Cu2HgZr in Fm-3m, on the lattice of ZrCu2Zn | DFT-PBEsol | wavenumber of the lowest-lying optical phonon at the Brillouin zone centre (negative if imaginary): 160.3 cm⁻¹
ordered Mg0.8Zn0.2S0.8Te0.2 in I-4 | DFT-PBEsol | B0: 56 GPa
C4HfSiZr2 in P3m1 | DFT-PBEsol | wavenumber of the lowest-lying optical phonon at the Brillouin zone centre (negative if imaginary): 45.16 cm⁻¹
NaCl-type CdSe | DFT (r2SCAN) | average DOS within approximately ±0.2 eV of the Fermi level: 0.174 states/eV per atom | average electron speed at the Fermi level: 3.139 10⁵ m/s
BCu2GaS4 in I-4, +4.5% uniaxial strain along [100], other dimensions held | DFT (r2SCAN) | wavenumber of the lowest-lying optical phonon at the Brillouin zone centre (negative if imaginary): 79.93 cm⁻¹
AgAlCsF6 in C2, on the lattice of RbAgAlF6 | DFT (LDA) | average DOS within approximately ±0.2 eV of the Fermi level: 0.798 states/eV per atom
BaCaO6RuSr in I-4 | DFT (r2SCAN) | volume per atom: 14.1 A^3/atom
AgAl2CuNi4 in Cmmm | EAM (force field) (remark: doubtful: it relaxed to a cell whose proportions differ from the given one's by over 8%) | volume per atom: 13.6 A^3/atom
AuPd3 in Cmmm | optB88-vdW | volume per atom: 16.1 A^3/atom
AgBr4CoCu in I-4, +3% uniaxial strain along [110] | hybrid DFT (HSE06) | max. atomic spin moment ms: 2.658 μ_B
Ti2Ru5Ir in Amm2 | DFT-PBEsol | wavenumber of the lowest-lying optical phonon at the Brillouin zone centre (negative if imaginary): 108.0 cm⁻¹ | total EPC strength λ: 1.013 | average distance an electron travels between collisions at 300 K: 1.877 nm
Bi2Se2IBr in Pm, +2.4% uniaxial strain along [001] | rVV10 | calculated direct gap Eg,dir: 1.136 eV